Simulation summary

formula, space group, case, functional, remark, result, expt.
(100)-oriented HfSiO4 surface, No. 31, slab thickness = 7.5 Å, DFT (r2SCAN), -, ionization potential (IP) 6.5 eV, -
Zn3CdTe2Se2, No. 35, -, DFT (PBEsol), -, theoretical widest band gap in the vicinity of the Fermi level 0.727 eV; theoretical E_LUMO − E_HOMO 0.727 eV, -
BaAl4, No. 139, "point defect V_Ba×, supercell of 45 atoms", DFT-LDA, -, electronic density of states near the Fermi level (within about 0.4 eV) 0.310 states/eV per atom, -
(11-20)-oriented Li2NbBiO6 surface, No. 148, slab thickness = 7.8 Å, DFT-LDA, -, EA 6.4 eV, -
NbSb3O10, Cm, -, DFT (PBEsol), -, average volume per atom 14 A^3/atom, -
HfTa4C5, C2/m, "neutral C vacancy (next to 6 Ta), 30-atom cell", DFT (PBEsol), -, mean outward displacement of first-shell atoms from the defect site 0.084 Å; maximum host-atom displacement 0.092 Å, -
ordered Hf0.25Zr0.75O2, No. 25, "point defect Zr_i×, supercell of 24 atoms", HSE06@PBE, -, theoretical widest band gap in the vicinity of the Fermi level 3.366 eV; theoretical E_LUMO − E_HOMO 1.317 eV, -
CoNiGe2Si2, No. 160, -, PET-OMat-S (machine-learned potential), -, C44 36.78 GPa; VRH Poisson's ratio 0.379; polycrystalline longitudinal sound velocity 5.453 km s⁻¹; polycrystalline transverse sound velocity 2.409 km s⁻¹; Debye temperature derived from elastic moduli 334.7 K, -
MgNiTe4, P21/c, "(001) surface, 10.0 Å film", DFT (PBEsol), -, work function Φ 4.6 eV, -
Sb, -, "(11-20) thin film, slab thickness of about 9 Å", PW91, doubtful, electronic density of states near the Fermi level (within about 0.2 eV) 0.198 states/eV per atom, -
ordered Mg0.5Zn0.5Br2, -, two-dimensional (2D) nanosheet, PBEsol+D3(BJ), -, EA 3.3 eV, -
Hf2GaSb3, P-4m2, -, DFT (r2SCAN), -, electronic density of states near the Fermi level (within about 0.4 eV) 0.352 states/eV per atom, -
(110)-oriented cubic ZnTe surface, -, slab thickness = 6.6 Å, HSE06@PBE, -, EA 3.4 eV, ZnTe (F-43m): electron affinity 3.5 eV (approximate value)
CdBe4S3Se2, No. 160, "point defect Be_S× (site 1 of 3), 40-atom simulation cell, with respect to the elemental phases", DFT (PBEsol), -, E_f 7.0 eV, -
Ag5O6I, No. 167, "point defect O_i×, supercell of 24 atoms", DFT (PBEsol), -, maximum host-atom displacement 1.116 Å, -
HfSnO4, P-3m1, "Cl substituting for O (next to 3 Sn), 1 in 16", DFT-LDA, doubtful: it includes the strain energy of another functional's geometry, ΔE_sub 2.4 eV, -